Simulation summary

1. HfTa5Mo6 in #71, dilute limit of Zn doping: PBEsol heat of solution of Zn 0.17 eV, heat of solution of Zn at saturation 0.70 eV, change of volume by one atom of Zn -0.4 Å³
2. YZn3P3 in #194: r²SCAN volume 19 Å³/atom
3. CaGd2Te4 in #12: r²SCAN+rVV10 mean surface energy of the equilibrium shape 0.48 J/m², share of the equilibrium shape on its main form of face 53 %, flatness of the equilibrium shape 1.05, elongation of the equilibrium shape 1.148, sphericity of the equilibrium shape 0.86, formation energy of a 5 nm particle -1.569 eV per atom
4. KAg2In3 in #63, hydrogen interstitial defect (H_i): r²SCAN binding energy of one added H atom -0.08 eV, volume that one added H atom takes up 1.4 Å³, change of the cell's net moment with one H atom added 0.00 μB
5. Mg2HfIn3 in #65: r²SCAN+rVV10 computed band gap 0.0 eV
6. Sr2Pd2Pt2P3 in I-4m2, (001) surface: r²SCAN surface energy 1.2 J/m2
7. NdIr2Al2 in P4/nmm: r²SCAN formation energy -1.0 eV/atom
8. In2Sb2Te5 in #164, (0001) face: rev-vdW-DF2 work function 5.1 eV